Simulation summary

Crystal & Space group & Case & Method & Remark & Formation energy from the elements [eV per atom] \\
\hline
CsRbOsO$_4$ & I-4 & I-4 order with 78% unlike pairs & hybrid DFT (HSE06) & - & -1.3 \\
Pt$_2$AgS$_4$ & P2/m & - & MACE-MPA-0 (machine-learned potential) & - & -0.3 \\
Au$_2$InSn$_4$ & R-3m & - & r²SCAN+SOC & - & 0.0 \\
LaInOSe$_2$ & P4/nmm & - & DFT (PBEsol) & - & -1.8 \\
Sr$_4$Se$_3$ & R-3m & - & rev-vdW-DF2 & - & -1.8 \\
UAg$_2$Si$_2$ & P4/nmm & - & hybrid DFT (HSE06) & doubtful: it includes the strain energy of another functional's geometry & -0.1 \\
HfRh$_6$Sn & P4/mmm & - & vdW-DF2 & doubtful: it includes the strain energy of another functional's geometry & -0.3 \\
Ti$_4$RuCo$_4$Ni & P4/mmm & - & DFT (PBEsol) & - & -0.4 \\
La$_2$TiNiO$_6$ & R-3 & - & DFT (r2SCAN) & - & -3.3 \\
Mg$_2$Zn$_2$CdSe$_4$Te & Cm & Cm order with 47% unlike pairs & DFT (r2SCAN) & - & -1.0 \\
BiAs7Te12 & Pm & - & HSE06+D3(BJ) & doubtful: it includes the strain energy of another functional's geometry & 0.1 \\
Sc$_2$YS & R-3m & - & hybrid DFT (HSE06) & - & -1.0 \\